compound	system	method	remark	result
amorphous InGaZnO4	O atom (bonded to 2 In and 1 Zn; 2.93 Å from the defect) at an O vacancy (charge +2; the missing O was bonded to 1 Ga and 3 Zn; nearest metals Zn at 2.1 Å, Zn at 2.6 Å, Zn at 2.7 Å, Ga at 2.9 Å and In at 3.5 Å)	r²SCAN	such values missed their lab check; a learned potential made the glass	¹⁷O NMR quadrupolar coupling parameter C_Q 6.59 MHz; EFG tensor asymmetry 0.13
non-crystalline In-Zn oxide of metal composition In:Zn = 1:3	O atom (bonded to 2 In and 2 Zn at 1.96 to 2.31 Å), quenched structure 1, no defects	HSE06 on r2SCAN geometries	such values missed their lab check; a learned potential made the glass	¹⁷O NMR quadrupolar coupling parameter C_Q -1.60 MHz
amorphous In-Ga-Zn-O (In:Ga:Zn = 1:2:1)	O atom (bonded to 1 In, 1 Ga and 1 Zn; 3.04 Å from the defect) at an O vacancy (charge +2; the missing O was bonded to 1 Ga and 3 Zn; nearest metals Zn at 2.2 Å, Zn at 2.4 Å, Ga at 2.7 Å, Zn at 2.9 Å and In at 3.5 Å)	r²SCAN	such values missed their lab check; a learned potential made the glass	¹⁷O NMR quadrupolar coupling parameter C_Q 4.68 MHz; EFG tensor asymmetry 0.17
non-crystalline In-Zn oxide of metal composition In:Zn = 1:1	O atom (neighbours Zn at 1.90 Å (which has 4 O), In at 2.10 Å (5 O), In at 2.12 Å (6 O); 2.37 Å from the defect) at interstitial H (charge -1; as H on metal; nearest metals In at 1.8 Å, In at 2.0 Å, In at 2.9 Å, In at 2.9 Å and In at 3.0 Å)	LAK on r2SCAN geometries	such values missed their lab check; a learned potential made the glass; usually not the lowest form at this charge	¹⁷O NMR quadrupolar coupling parameter C_Q 5.01 MHz; EFG tensor asymmetry 0.27
non-crystalline In-Ga oxide of metal composition In:Ga = 3:1	O atom (neighbours Ga at 1.81 Å (which has 4 O), In at 2.04 Å (5 O), In at 2.22 Å (6 O); 2.91 Å from the defect) at an O vacancy holding one H (charge -1; as H on metal; the missing O was bonded to 1 In and 2 Ga; nearest metals Ga at 1.8 Å, In at 2.0 Å, Ga at 2.7 Å, Ga at 3.0 Å and Ga at 3.5 Å)	HSE06 on r2SCAN geometries	such values missed their lab check; a learned potential made the glass; it may ionize in a larger cell; metals trap two of the electrons, and in HSE06 such forms are almost never as stable as charge +1	¹⁷O NMR quadrupolar coupling parameter C_Q 5.49 MHz; EFG tensor asymmetry 0.10
amorphous In-Ga-Zn-O (In:Ga:Zn = 1:3:2)	O atom (bonded to 1 Ga and 3 Zn; 3.47 Å from the defect) at interstitial H (charge +1; as a hydroxyl; nearest metals Ga at 2.4 Å, Zn at 2.5 Å, Zn at 2.8 Å, Zn at 2.9 Å and Zn at 2.9 Å)	LAK on r2SCAN geometries	such values missed their lab check; a learned potential made the glass	¹⁷O NMR quadrupolar coupling parameter C_Q -2.47 MHz
amorphous In-Ga-Zn-O (In:Ga:Zn = 5:1:3)	O atom (bonded to 2 In, 1 Ga and 1 Zn; 3.88 Å from the defect) at interstitial H (charge +1; as a hydroxyl; nearest metals In at 2.6 Å, Zn at 2.6 Å, In at 2.6 Å, In at 2.6 Å and In at 2.7 Å)	r²SCAN	such values missed their lab check; a learned potential made the glass	¹⁷O NMR quadrupolar coupling parameter C_Q 1.85 MHz; EFG tensor asymmetry 0.75
amorphous In-Ga-Zn-O (In:Ga:Zn = 1:3:6)	O atom (bonded to 2 Ga and 1 Zn; 2.97 Å from the defect) at interstitial H (charge -1; as H on metal; nearest metals Ga at 1.6 Å, Ga at 2.3 Å, Zn at 2.6 Å, Zn at 3.1 Å and Zn at 3.3 Å)	HSE06 on r2SCAN geometries	such values missed their lab check; a learned potential made the glass; usually not the lowest form at this charge	¹⁷O NMR quadrupolar coupling parameter C_Q 4.99 MHz
amorphous In-Ga-Zn-O (In:Ga:Zn = 3:1:2)	O atom (bonded to 2 In, 1 Ga and 1 Zn; 2.93 Å from the defect) at an O vacancy holding one H (charge +1; as H on metal; the missing O was bonded to 3 In; nearest metals In at 2.1 Å, In at 2.2 Å, In at 2.6 Å, Zn at 3.3 Å and Zn at 3.5 Å)	r²SCAN	such values missed their lab check; a learned potential made the glass	¹⁷O NMR quadrupolar coupling parameter C_Q -1.93 MHz; EFG tensor asymmetry 0.74
non-crystalline In-Ga oxide of metal composition In:Ga = 1:1	O atom (bonded to 1 In and 2 Ga; 3.76 Å from the defect) at an O vacancy holding one H (charge +1; as H on metal; the missing O was bonded to 1 In and 3 Ga; nearest metals Ga at 1.8 Å, In at 2.0 Å, Ga at 2.5 Å, Ga at 2.7 Å and Ga at 3.0 Å)	r²SCAN	such values missed their lab check; a learned potential made the glass	¹⁷O NMR quadrupolar coupling parameter C_Q 5.20 MHz; EFG tensor asymmetry 0.56
amorphous In-Ga-Zn-O (In:Ga:Zn = 10:1:1)	O atom (bonded to 4 In; 3.04 Å from the defect) at an O vacancy holding one H (charge -1; as H on metal; the missing O was bonded to 3 In; nearest metals In at 2.1 Å, In at 2.1 Å, In at 3.1 Å, In at 3.6 Å and Ga at 3.7 Å)	HSE06 on r2SCAN geometries	such values missed their lab check; a learned potential made the glass; it may ionize in a larger cell; metals trap two of the electrons, and in HSE06 such forms are almost never as stable as charge +1; includes a lasting rearrangement of the glass	¹⁷O NMR quadrupolar coupling parameter C_Q 1.69 MHz